Calculated properties

Sn2MoTaS8 [Pmm2, No. 25], -0.5% biaxial strain in the (010) plane / rev-vdW-DF2 / density of states within about 0.4 eV of the Fermi level: 0.442 states/eV per atom / energy relative to the unstrained cell: 0.388 meV/atom / mean in-plane stress, positive in tension: -0.456 GPa
NiCo3Si4 [P2_1, No. 4] / GGA-PBE (remark: doubtful: the average over energy may be far from the value at the Fermi level itself, and can even change the other way) / density of states within about 0.4 eV of the Fermi level: 0.371 states/eV per atom
Ca5Ge3H [I4/mcm, No. 140] / PBE+D3(BJ) (remark: doubtful) / density of states within about 0.4 eV of the Fermi level: 0.420 states/eV per atom
MoSTe [F-43m, No. 216] / r²SCAN / density of states within about 0.4 eV of the Fermi level: 0.665 states/eV per atom